Calculated properties

Mn₂Sb₂Te₅ [P6₃/mmc, hexagonal]
functional: DFT (r2SCAN)
magnetic moment: 0.00 μB per atom

CoS₄TiV [Cm, monoclinic]
functional: DFT (r2SCAN)
calculated band gap: 0.09 eV

pyrite-type nickel diselenide [Pa-3, cubic]
functional: DFT (r2SCAN)
density: 6.57 g/cm³
energy above competing phases: -39 meV/atom
cohesive energy: 3.56 eV/atom
measured: density = 6.72 g/cm³ (pyrite, powder, 298 K, pycnometry)

Cl₄I₂MoRb₂ [I4/mmm, tetragonal]
functional: r²SCAN+U+rVV10
magnetic moment: 0.00 μB per atom

Co₄Fe₁₃Ti₃ [I4/mcm, tetragonal]
functional: DFT (r2SCAN)
largest atomic moment: 3.00 μB
magnetisation: 1.84 T
size of the spin polarisation at Fermi level: 31 %
lead of parallel spins over the best other order: 49 meV per magnetic atom

F₆Mn₂Zn [C2/m, monoclinic]
functional: DFT (PBE)
volume: 13.1 Å³ per atom

CoGa₄Mn [P4₂/mmc, tetragonal]
functional: DFT (r2SCAN)
density: 7.08 g/cm³
energy above competing phases: 99 meV/atom
cohesive energy: 3.32 eV/atom
states at Fermi level: 0.51 per eV per atom

F₂Li₂O₄PV [C2, monoclinic]
functional: r²SCAN+U
formation energy: -2.82 eV per atom

Cs₂F₁₂Ra₂V₃ [R-3, rhombohedral]
functional: r²SCAN+U
volume: 17.5 Å³ per atom

enargite-type Cu₃S₄Sb
functional: hybrid DFT (HSE06)
calculated band gap: 0.48 eV
measured: Cu3S4Sb (famatinite, I-42m): band gap = 0.74 eV (298 K)

NiSeTa₂ [P4/nmm, tetragonal]
functional: r²SCAN+rVV10
magnetic moment: 0.16 μB per atom

CuMnO₄ [Cmcm, orthorhombic]
functional: DFT (r2SCAN)
magnetic moment: 0.00 μB per atom

O₄PtZn₂ [Imma, orthorhombic]
functional: DFT (PBE)
magnetic moment: 0.00 μB per atom

Ag₃F₁₂K₅ [P-1, triclinic]
functional: DFT (r2SCAN)
volume: 16.9 Å³ per atom

CrF₅NiO [P1, triclinic]
functional: r²SCAN+U
largest atomic moment: 1.70 μB
magnetisation: 0.00 T
lead of parallel spins over the best other order: -2.5 meV per magnetic atom

CaHg₂I₂ [P-3m1, trigonal]
functional: r²SCAN+rVV10
density: 6.06 g/cm³
energy above competing phases: 114 meV/atom
cohesive energy: 2.32 eV/atom